First-principles data

* SnCl$_{4}$ (tin(IV) chloride) (P2$_{1}$/c, #14), (102) surface: r2SCAN+rVV10 surface energy 0.11 J/m^2
* Ba$_{16}$TiOsW$_{6}$O$_{40}$(010) slab (Cm, #8): DFT-r2SCAN surface energy 1.08 J/m^2
* CsAlGeO$_{4}$(100) slab (Pma2, #28): DFT-r2SCAN (remark: may be polar) surface energy 1.32 J/m^2
* Te$_{7}$O$_{6}$F$_{30}$(010) slab (P$\bar{1}$, #2): r2SCAN+rVV10 surface energy 0.14 J/m^2
* cubic spinel zinc germanate(110) slab: DFT-r2SCAN surface energy 1.21 J/m^2
* Rh-Pt compound RhPt$_{2}$ (Immm, #71), (015) surface: r2SCAN+rVV10 surface energy 2.42 J/m^2
* wurtzite beryllium telluride(11$\bar{2}$0) slab: DFT-r2SCAN surface energy 0.40 J/m^2
* TlIn$_{5}$Hf$_{2}$(BO$_{3}$)$_{8}$(0001) slab (R$\bar{3}$, #148): DFT-r2SCAN surface energy 0.15 J/m^2
* Hf$_{4}$ZnC$_{3}$Br(001) slab (P2$_{1}$/m, #11): DFT-r2SCAN surface energy 0.76 J/m^2
* BaSnO3 (P63/mmc), (10-12) surface: DFT-r2SCAN (remark: may be polar) surface energy 1.45 J/m^2
* Zn$_{15}$GeS$_{16}$(321) slab (I$\bar{4}$3m, #217): DFT-r2SCAN (remark: perhaps lowered by a distortion) surface energy 0.58 J/m^2
* sodium tantalum tungsten selenide (Na$_{5}$TaWSe$_{8}$) (P$\bar{4}$, #81), (110) surface: r2SCAN+rVV10 surface energy 0.28 J/m^2
* AgSbTeO$_{6}$(0001) slab (P$\bar{3}$1c, #163): DFT-r2SCAN surface energy 0.35 J/m^2
* Sn$_{2}$GeN$_{4}$(100) slab (Fd$\bar{3}$m, #227): r2SCAN+rVV10 surface energy 2.15 J/m^2
* Nd-Ni-In compound Nd$_{4}$Ni$_{4}$In (Immm, #71), (010) surface, NM calculation: DFT-r2SCAN surface energy 0.69 J/m^2
* PtGe$_{3}$O$_{8}$(100) slab (C2/c, #15): DFT-r2SCAN surface energy 1.58 J/m^2
* Nb3Ni2Si (Imma), (101) surface, no spin: DFT-r2SCAN surface energy 2.49 J/m^2
* cesium platinum telluride (Cs$_{2}$PtTe$_{2}$) (C2/m, #12), (110) surface: r2SCAN+rVV10 surface energy 0.29 J/m^2
* scandium hafnium germanide (Sc$_{2}$HfGe$_{3}$) (Cmcm, #63), (103) surface: DFT-r2SCAN surface energy 1.16 J/m^2
* Bi$_{2}$O$_{3}$ (bismuth(III) oxide) (I2$_{1}$3, #199), (110) surface: DFT-r2SCAN surface energy 0.18 J/m^2
* LiC$_{32}$O$_{4}$N$_{2}$H$_{33}$(10$\bar{1}$) slab (P1, #1): r2SCAN+D4 surface energy 0.13 J/m^2
* TiSi$_{39}$C$_{40}$(100) slab (Pm, #6): DFT-r2SCAN (remark: may be polar) surface energy 3.04 J/m^2
* SbSiAs4Te3 (P-3), (10-13) surface: DFT-r2SCAN surface energy 0.26 J/m^2
* NaBTeO5 (Pna21), (001) surface: DFT-r2SCAN surface energy 0.86 J/m^2